{"compound": "unsupported 5-cation-layer HfO2 (111) slab cleaved from the monoclinic P21/c phase", "system": "H2O adsorbed on both faces, 2 per 49 Å² on each", "method": "one-shot HSE06 on r2SCAN+rVV10 orbitals and geometries", "remark": "the same calculation in r2SCAN+rVV10 missed its lab check", "surface energy (mean of both faces, relative to the crystal and free H2O at 0 K) [J/m2]": 0.37, "energy change from the bare film (per H2O taken up, negative if favorable) [eV]": -1.484}